{"compound": "NiTlTe", "space_group": "C2/m", "system": "on the lattice of NiTlSe", "method": "HISS", "electronic density of states near the Fermi level (within about 0.2 eV) [states/eV per atom]": 0.173}
{"compound": "Zn2InSb2", "space_group": "I4/mmm", "system": "-2.4% biaxial strain in the (110) plane", "method": "vdW-DF3-opt1", "electronic density of states near the Fermi level (within about 0.2 eV) [states/eV per atom]": 0.367, "energy relative to the unstrained structure [meV/atom]": 3.902, "⟨σ∥⟩ (tension positive) [GPa]": -1.079}
{"compound": "Sc4Sb2AsP", "space_group": "P-3m1", "method": "BEEF-vdW", "electronic density of states near the Fermi level (within about 0.2 eV) [states/eV per atom]": 0.276}
{"compound": "RbSnTe2", "space_group": "I4/mcm", "method": "optB86b-vdW", "electronic density of states near the Fermi level (within about 0.2 eV) [states/eV per atom]": 0.350}